Task: estimate the r²SCAN result for SnCaGe (#156).
Answer: states at Fermi level with spin-orbit coupling 0.08 per eV per atom

Q: What does r²SCAN give for MnWB (#62)?
A: The states at Fermi level with spin-orbit coupling is 0.32 per eV per atom and the cohesive energy with spin-orbit coupling is 6.02 eV/atom.

Q: What does r²SCAN give for Sc6AlSn2 (P-62m)?
A: The states at Fermi level with spin-orbit coupling is 0.51 per eV per atom.

Q: What does r²SCAN give for AuMg₂Ba (#63)?
A: The states at Fermi level with spin-orbit coupling is 0.57 per eV per atom.

Q: What does r2SCAN+rVV10 give for CuLaI (#164)?
A: The states at Fermi level with spin-orbit coupling is 0.53 per eV per atom.

Task: estimate the r²SCAN result for SnRh₂La₆ (#12).
Answer: states at Fermi level with spin-orbit coupling 0.84 per eV per atom

Task: estimate the r²SCAN result for Mn3IrSi (P213).
Answer: states at Fermi level with spin-orbit coupling 0.43 per eV per atom and cohesive energy with spin-orbit coupling 4.62 eV/atom

Q: What does r²SCAN give for PdAu2In3 (Cmmm)?
A: The states at Fermi level with spin-orbit coupling is 0.28 per eV per atom.

Task: estimate the r²SCAN result for InZn₃Ir₂Ca₂ (#8).
Answer: states at Fermi level with spin-orbit coupling 0.43 per eV per atom

Task: estimate the r²SCAN result for La2Pd3SnGe4 (P-4m2).
Answer: states at Fermi level with spin-orbit coupling 0.29 per eV per atom

Task: estimate the r²SCAN result for Mn₁₂Yb₂P₇ (#174).
Answer: states at Fermi level with spin-orbit coupling 0.67 per eV per atom

Q: What does r²SCAN give for PtCa₂Si₃ (#69)?
A: The states at Fermi level with spin-orbit coupling is 0.34 per eV per atom and the cohesive energy with spin-orbit coupling is 4.71 eV/atom.

Q: What does r²SCAN give for IrY₃O (#63)?
A: The states at Fermi level with spin-orbit coupling is 0.57 per eV per atom and the cohesive energy with spin-orbit coupling is 5.97 eV/atom.

Q: What does r²SCAN give for HfZrAuC (R3m)?
A: The states at Fermi level with spin-orbit coupling is 0.43 per eV per atom.

Q: What does r2SCAN+rVV10 give for Ag₂CaBaSb₂ (#164)?
A: The states at Fermi level with spin-orbit coupling is 0.014 per eV per atom.

Q: What does r²SCAN give for HgAgY₂ (#225)?
A: The states at Fermi level with spin-orbit coupling is 0.79 per eV per atom.

Q: What does r²SCAN give for Pd₂Sc₇TeSe (#44)?
A: The states at Fermi level with spin-orbit coupling is 0.84 per eV per atom.

Task: estimate the r²SCAN result for SnPd₄Ti (#12).
Answer: states at Fermi level with spin-orbit coupling 0.53 per eV per atom

Task: estimate the r²SCAN result for Sr2BiPoO6 (P21/c).
Answer: states at Fermi level with spin-orbit coupling 0.16 per eV per atom

Task: estimate the r²SCAN result for anti-ThCr2Si2-type Ce2BiO2 (I4/mmm).
Answer: states at Fermi level with spin-orbit coupling 0.89 per eV per atom

Task: estimate the r²SCAN result for Hf₃Mg₂Sc₂ (#65).
Answer: states at Fermi level with spin-orbit coupling 1.10 per eV per atom and cohesive energy with spin-orbit coupling 4.16 eV/atom

Task: estimate the r²SCAN result for TaHf₄C₅ (#87).
Answer: states at Fermi level with spin-orbit coupling 0.17 per eV per atom and cohesive energy with spin-orbit coupling 8.00 eV/atom

Task: estimate the r²SCAN result for Co₃Hf₂Mg (#123).
Answer: states at Fermi level with spin-orbit coupling 0.51 per eV per atom and cohesive energy with spin-orbit coupling 4.85 eV/atom

Q: What does r²SCAN give for IrCo₄ (#74)?
A: The states at Fermi level with spin-orbit coupling is 0.68 per eV per atom and the cohesive energy with spin-orbit coupling is 4.94 eV/atom.

Q: What does r2SCAN+rVV10 give for BaSr2BiN (P4/mmm)?
A: The states at Fermi level with spin-orbit coupling is 0.014 per eV per atom.

Task: estimate the r²SCAN result for InAu₄Sc (#12).
Answer: states at Fermi level with spin-orbit coupling 0.33 per eV per atom

Task: estimate the r²SCAN result for SnGaAu₄Sb₂ (#139).
Answer: states at Fermi level with spin-orbit coupling 0.41 per eV per atom

Task: estimate the r²SCAN result for AuRh₂Zr₂ (#127).
Answer: states at Fermi level with spin-orbit coupling 0.62 per eV per atom

Q: What does r²SCAN give for ZnAuNiSc (#216)?
A: The states at Fermi level with spin-orbit coupling is 0.50 per eV per atom.

Q: What does r²SCAN give for AuBaO₂ (#194)?
A: The states at Fermi level with spin-orbit coupling is 0.70 per eV per atom.

Q: What does r²SCAN give for InAuAg₄ (#12)?
A: The states at Fermi level with spin-orbit coupling is 0.28 per eV per atom.

Task: estimate the r²SCAN result for La2Au3Ge (Pmm2).
Answer: states at Fermi level with spin-orbit coupling 0.49 per eV per atom